We ran rev-vdW-DF2 on Bi2Te (P4/nmm) and found that its cell length a is 3.945 Å, its cell parameter along the c axis is 12.16 Å, its theoretical density is 9.571 g/cm3 and its mean nearest-neighbour (NN) spacing is 3.220 Å. When ordered Mg$_{0.25}$Zn$_{0.75}$O (Cc) ((001)-plane biaxial strain: -2%) is calculated with r²SCAN, the cell length a is 10.17 Å, the cell length b is 6.360 Å, the cell parameter along the c axis is 5.757 Å, the theoretical density is 5.074 g/cm3, the mean nearest-neighbour (NN) spacing is 1.958 Å and the distance from oxygen to the closest atom in its first coordination shell is 1.950 Å. We ran GGA-PBEsol on TaSiCSn (Pmm2) ((001)-plane biaxial strain: -0.8%) and found that its cell length a is 2.944 Å, its cell length b is 3.022 Å, its cell parameter along the c axis is 7.340 Å, its theoretical density is 8.640 g/cm3, its mean nearest-neighbour (NN) spacing is 2.129 Å and its distance from tin to the closest atom in its first coordination shell is 2.162 Å. We ran GGA-PBE on RuCoSn2 (P21) (+0.5% biaxial strain in the (010) plane) and found that its cell length a is 5.146 Å, its cell length b is 5.123 Å, its cell parameter along the c axis is 5.170 Å, its theoretical density is 9.682 g/cm3, its mean nearest-neighbour (NN) spacing is 2.645 Å and its distance from ruthenium to the closest atom in its first coordination shell is 2.657 Å.